Computed values

bare GaP(110), reaction Zn(C2H5)2(g) → ZnC2H5* + C2H5* (dissociative adsorption; ZnC2H5 goes to the P atom and C2H5 to the Ga atom) at two bonded surface atoms (bare Ga and bare P), 1.25 nm² cell; rev-vdW-DF2//r2SCAN+rVV10 (remark: not checked against measurements); adsorption energy before reaction (negative if bound): -0.87 eV; reaction energy (from the separated reactants to the product): -1.55 eV
(001)-oriented ZrSi2 surface [Cmcm], C49 structure, axes c < a < b, 18.3 Å slab, relaxed in the 1×1 cell, cut between atomic planes 1.83 Å apart, with Zr and Si outermost on both sides, for the Zr atom 1.89 Å below the outermost atom; r²SCAN; outward displacement from the bulk site: 0.07 Å; lateral displacement from the bulk site: 0.07 Å; Bader charge: 1.46 e; shortest Zr-Si distance: 2.736 Å
HfO2 [P4_2/nmc], barium-for-hafnium substitution; DD-RSH-CAM (remark: the carriers may be the host's own); transition level above valence band (0/-2): 2.42 eV; transition level below conduction band (0/-2): 4.92 eV
aqueous [As(C4H2O6)(OH)3]²⁻, octahedral, singlet, ligand bound by 2 alcohol O and 1 carboxyl O; ligand, in any protonation state: L-tartrate; ωB97M-V/SMD//B3LYP-D4 with no outer waters; lowest Wiberg bond order from As to the ligand's alcohol O: 0.57; highest Wiberg bond order from As to the ligand's alcohol O: 0.59; Wiberg bond order from As to the ligand's carboxyl O: 0.34; lowest Wiberg bond order from As to hydroxide: 0.67; highest Wiberg bond order from As to hydroxide: 0.69
α-In2Se3-type monolayer of Al2SSe2 (S-Al-Se-Al-Se from the bottom), the polar form is the one with its fourfold metal below, in a form with sixfold metals and the middle anion off-centre, on its own relaxed lattice; r²SCAN (remark: not checked against measurements); energy relative to the polar form: 110.61 meV per 5-atom cell
amorphous HfAl2O5 network, reaction Hf-O + NH3 → Hf-NH2 + H-O of one molecule with one Hf-O bond, at one 1.95 Å bond picked for a low transition state, with the attacked Hf bonded to 6 O, and the leaving O to 1 Al and 1 Hf at an angle of 161° to the bond, at the transition state; r2SCAN+rVV10 (remark: a learned potential made the glass; other bonds change too; the attacked bond doesn't fully break); imaginary wavenumber with the rest of the glass held still: 333 cm-1; distance from the attacked Hf to the leaving O: 2.14 Å; distance from the attacked Hf to the molecule's N: 2.52 Å; distance from the molecule's N to the transferred H: 1.18 Å; distance from the leaving O to the transferred H: 1.32 Å
HF-mediated Si–O bond hydrolysis in Si(OH)2F–OSi(OH)3 (SiO2 cluster model) in water, 3 further explicit waters, etchant at 1 mol/L, associative path; ωB97M-V/SMD//B3LYP-D4 (remark: this method missed its lab check); Gibbs energy of the reactant complex relative to the separated reactants (25 °C): 15.1 kJ/mol; Gibbs energy of the first transition state relative to the separated reactants (Si-O forms and H transfer, 25 °C): 60.1 kJ/mol; Gibbs energy of the first intermediate relative to the separated reactants (adduct, 25 °C): 44.9 kJ/mol; Gibbs energy of the second transition state relative to the separated reactants (H transfer, 25 °C): 58.5 kJ/mol; Gibbs energy of the second intermediate relative to the separated reactants (adduct, 25 °C): 52.9 kJ/mol; Gibbs energy of the third transition state relative to the separated reactants (Si-O breaks, 25 °C): 58.4 kJ/mol
hydroxylated w-ZnO(10-10) (3.0 terminal OH, 3.0 bridging OH and 3.0 H2O per nm²), reaction O-H* + SiH(NMe2)3 → O-SiH(NMe2)2* + HNMe2 (first ligand exchange), 1.34 nm² cell; rev-vdW-DF2//r2SCAN+rVV10 (remark: r2SCAN+rVV10 missed its lab check on barriers; a higher saddle may lie on the way; a lower path may exist); activation barrier (from the adsorbed state): 0.61 eV; transition-state energy (relative to the separated reactants): -0.07 eV
Zr [P6_3/mmc], carbon in an interstitial position, most stable site, C next to 6 Zr, C taken from CH4 with release of H2; PBEsol on rescaled r2SCAN geometries (remark: the same calculation in r2SCAN missed its lab check on heats of solution); solution energy (without zero-point energy): -0.40 eV; solution energy (with zero-point energy from r2SCAN): -0.95 eV
the gas-phase protolysis Mo(NH2)2Cl2 + NH3 → Mo(NH2)3Cl + HCl; collision-limit rate theory on PBE0-D3(BJ)//ωB97X-D3(BJ) (remark: the same calculation in ωB97M-V missed its lab check on rates; no saddle was found, and the real rate may be far lower; the pair may be trapped as a complex); log10 of an upper bound on the rate constant in cm³ molecule⁻¹ s⁻¹ (100 °C, high-pressure limit): -20.4; log10 of an upper bound on the rate constant in cm³ molecule⁻¹ s⁻¹ (200 °C, high-pressure limit): -18.0; log10 of an upper bound on the rate constant in cm³ molecule⁻¹ s⁻¹ (300 °C, high-pressure limit): -16.5; log10 of an upper bound on the rate constant in cm³ molecule⁻¹ s⁻¹ (400 °C, high-pressure limit): -15.3
otherwise H-covered AlN(0001), reaction AlCH3(g) + NH2* → NH(AlH(CH3))* (insertion in a surface bond) at a surface Al atom, H on three top atoms in four, a neighbouring Al bears H, 1.00 nm² cell; RPBE//r2SCAN+rVV10 (remark: not checked against measurements; the path was followed in a higher electronic state; the surface has already gained unpaired spins; the surface rearranged as it relaxed); adsorption energy before reaction (negative if bound): -1.51 eV
gas-phase protolysis Sc(Me-amd)Cp2 + N2H4 → Sc(Me-amd)(NH2NH)Cp + CpH, Me-amd: N,N'-dimethylacetamidinate; transition-state theory with Eckart tunneling on ωB97M-V//ωB97X-D3(BJ) (remark: this method missed its lab check on rates); log10 of the reaction probability per collision (100 °C, high-pressure limit): -19.5; log10 of the reaction probability per collision (200 °C, high-pressure limit): -16.8; log10 of the reaction probability per collision (300 °C, high-pressure limit): -14.9; log10 of the reaction probability per collision (400 °C, high-pressure limit): -13.5
amorphous In-Ga-Zn oxide (In:Ga:Zn = 3:2:1), O atom (bonded to 2 In and 1 Ga at 1.83 to 2.20 Å), defect-free, quenched sample 8; r²SCAN (remark: such values missed their lab check; a learned potential made the glass); quadrupole coupling C_Q of ¹⁷O: 4.58 MHz; field-gradient asymmetry η: 0.25
bare Co(0001), ordered monolayer of the phosphonic acid C11H26NO3P (R-PO(OH)2 → RPO3H* + ½ H2, R = 11-aminoundecyl); BEEF-vdW on rev-vdW-DF2 geometries (remark: this kind of calculation missed its lab check); packing density with the lowest energy per molecule (out of 3.17, 3.81 and 4.76): 4.76 molecules/nm²
amorphous In-Ga-Zn-O (In:Ga:Zn = 1:3:2), O atom (bonded to 2 Ga and 1 Zn; 2.78 Å from the defect) at an O vacancy with one H 3.6 Å away (charge -1; as H on metal; the missing O was bonded to 1 Ga and 3 Zn; the metals nearest to the vacant site are Zn at 1.2 Å, Ga at 1.6 Å, Zn at 2.4 Å, Ga at 3.0 Å and Ga at 3.5 Å); HSE06 on r2SCAN geometries (remark: such values missed their lab check; a learned potential made the glass; metals trap two of the electrons, and in HSE06 such forms are almost never as stable as charge +1); quadrupole coupling C_Q of ¹⁷O: 5.21 MHz
amorphous In-Ga-Zn-O (In:Ga:Zn = 2:1:3), O atom (bonded to 1 In, 1 Ga and 2 Zn; 3.08 Å from the defect) at an O vacancy holding one H (charge -1; as H on metal; the missing O was bonded to 2 In and 1 Ga; nearest metals Ga at 2.0 Å, In at 2.4 Å, In at 2.4 Å, Zn at 3.1 Å and Ga at 3.1 Å); LAK on r2SCAN geometries (remark: such values missed their lab check; a learned potential made the glass; it may ionize in a larger cell; metals trap two of the electrons, and in HSE06 such forms are almost never as stable as charge +1; includes a lasting rearrangement of the glass); quadrupole coupling C_Q of ¹⁷O: 1.70 MHz
CO* → C* + O* step on the Al/Co-terminated CoAl(110) surface at a CO precoverage of 6.6 per nm², 0.91 nm² cell; r2SCAN+rVV10//rev-vdW-DF2 (remark: the same calculation in rev-vdW-DF2 missed its lab check on clean surfaces' barriers; the layer rearranges into a higher form than its reference, and a lower one may exist; the slab's lower magnetic state isn't used); activation barrier from the adsorbed reactant: 1.70 eV; energy of the transition state less that on the clean surface, both relative to the gas: 0.23 eV
InGaZnO4 (space group R3m) with 6.25% W substitution on the Ga sublattice (7.7×10²⁰ cm⁻³), crystal with Ga and Zn in separate layers, periodic array of neutral dopants, at the undoped r2SCAN lattice, site symmetry 3m, no spin-orbit coupling; TASK on r2SCAN geometries (remark: not checked against measurements; another form is close in energy, and other methods may prefer it); mean energy of the minority-spin W d level in the conduction band (above the valence band edge): 5.13 eV; bottom of the minority-spin W d level in the conduction band (above the valence band edge): 5.02 eV; top of the minority-spin W d level in the conduction band (above the valence band edge): 5.29 eV; filling of the minority-spin W d level in the conduction band: 0.0 %; share on W of the minority-spin W d level in the conduction band: 65 %
α-cristobalite SiO2(101) with 4.9 single silanols per nm², band of the Si-O stretch of OH bonded to Si (mixed with the bend of OH bonded to Si; motion of the slab's own bonds; the lower in wavenumber of 2 such; one mode per cell) at the reacting site after the step Zr-O-H* + HfCl4 → Zr-O-HfCl3* + HCl (earlier: ZrCl4 binds at O-H and loses Cl as HCl, then H2O replaces the grafted group's Cl with OH, releasing HCl (three times)), 1.6 nm² cell; rev-vdW-DF2 (remark: not checked against measurements; the product may have lower forms); infrared intensity (per cell, field normal to the surface): 0.0 km/mol
2H-MoSe2:Te (P63/mmc, 6.25% Se-site substitution, [Te] = 2.0×10²¹ cm⁻³), bulk layered crystal, periodic array of neutral dopants, at the undoped r2SCAN+rVV10 lattice, no spin-orbit coupling; LAK on r2SCAN+rVV10 geometries (remark: the same calculation in HSE06 missed its lab check); calculated change in the band gap on doping (between the host-like band edges): -0.048 eV
amorphous Ga-Zn oxide (Ga:Zn = 1:5), O atom (bonded to 1 Ga and 2 Zn at 1.84 to 1.91 Å), defect-free, quenched sample 4; r²SCAN (remark: such values missed their lab check; a learned potential made the glass); quadrupole coupling C_Q of ¹⁷O: 5.32 MHz; field-gradient asymmetry η: 0.77
Zn2SnO4 (P4122) with 3.12% of the O sites occupied by H (1.5×10²¹ cm⁻³), periodic array of neutral dopants, site beside 3 Zn and 1 Sn, at the undoped r2SCAN lattice, site symmetry 1, no spin-orbit coupling; LAK on r2SCAN geometries (remark: the same calculation in HSE06 missed its lab check); optical effective mass along c (undoped host with as many electrons in rigid bands): 0.460 m_e; optical effective mass perpendicular to c (undoped host with as many electrons in rigid bands): 0.470 m_e
adsorbate-free Mo (110) facet, C atom (in C10H9Ni; bonded to H and 2 C, and to Mo of the surface; one of 3 alike) of reacted NiCp2 (split into C10H9Ni (on Mo) and H (on Mo)), coverage 0.89 per nm²; r2SCAN+rVV10 (remark: other products may be lower); bond length C-H: 1.08 Å; shortest bond length C-C: 1.44 Å; longest bond length C-C: 1.46 Å; bond length C-Mo (to the surface): 2.38 Å; height above the adsorbate-free surface's top heavy atom: 2.5 Å
beta-Si3N4, carbon–hafnium defect pair (C_Si–Hf_Si), charge 0, atom: Hf with 5 N at 2.00 to 2.37 Å, part of the defect; HSE06 ΔSCF on r2SCAN geometries (remark: such values missed their lab check, which had only other elements; the frozen core may make Hf's shifts 10 to 20% too large); core-level Hf 4f binding-energy shift (relative to Hf on Si's site at charge 0): 0.34 eV